DFT results

r²SCAN predicts that BaMg$_{2}$Sb$_{2}$ in I4/mmm has a calculated smallest direct gap of 1.017 eV.
B3PW91 predicts that Ga$_{2}$Sb$_{2}$Te$_{5}$Se in Cm (same cell size and shape as Ga$_{2}$Al$_{2}$Te$_{5}$Se) has a calculated smallest direct gap of 1.456 eV.
HSE06 predicts that CaO$_{2}$ in C2/c (under uniaxial strain of +3% in the [010] direction) has a calculated smallest direct gap of 5.350 eV.
evGW0@r²SCAN gives GaPbIO$_{6}$ in P312 (+1% biaxial strain parallel to (0001)) a calculated smallest direct gap of 4.545 eV.
HSE06 predicts that chalcopyrite AgGaSe2 in I-42d has a calculated smallest direct gap of 1.398 eV. As measured, AgGaSe2 (I-42d) has a band gap of 1.83 eV (direct).
HSE06+D3(BJ) gives rhombohedral WS$_{2}$ (under uniaxial strain of +2.4% in the [1-100] direction) a calculated smallest direct gap of 2.205 eV. As measured, unstrained WS2 (3R, R3m) has a smallest direct gap of 2.06 eV (77 K, A exciton transition energy, exciton binding not added).
HSE06 predicts that MgAg$_{2}$SnTe$_{4}$ in I-42m has a calculated smallest direct gap of 0.821 eV.
LDA gives Ba$_{4}$Ge$_{3}$O$_{10}$ in I4/mmm a calculated smallest direct gap of 0.836 eV.